First-principles data

| Compound | Symmetry | Case | Theory | Bulk modulus [GPa] |
|---|---|---|---|---|
| HgZnSeTe | Pmm2, orthorhombic | - | SevenNet-l3i5 (machine-learned potential) | 42 |
| Y₂CuO₄ | I4/mmm, tetragonal | constrained to the Ce₂CuO₄ lattice | MACE-MPA-0 (machine-learned potential) | 121 |